DFT results

oxygen vacancy in amorphous indium–lanthanum oxide (In:La atomic ratio 5:1), E_F = E_CBM, μ = ½E(O2) | DD-PBE0 (remark: a learned potential made the glass; not checked against measurements) | SD of E_form over sites (charge state +2) 0.53 eV